Computed values

monoclinic HfO2 (P21/c), Sn on Hf's site next to interstitial Cu, charge -1 by r²SCAN (remark: such values missed their lab check, which had only other elements) => Hf 4f initial-state CLS (binding-energy scale, perfect-crystal reference) of one atom at a distance of 3.0 Å from the defect centre -0.22 eV, Hf 4f initial-state CLS (binding-energy scale, perfect-crystal reference) of one atom at a distance of 3.2 Å from the defect centre -0.29 eV, Hf 4f initial-state CLS (binding-energy scale, perfect-crystal reference) of one atom at a distance of 3.4 Å from the defect centre -0.26 eV, Hf 4f initial-state CLS (binding-energy scale, perfect-crystal reference) of one atom at a distance of 3.7 Å from the defect centre 0.02 eV, Hf 4f initial-state CLS (binding-energy scale, perfect-crystal reference) of one atom at a distance of 3.8 Å from the defect centre -0.37 eV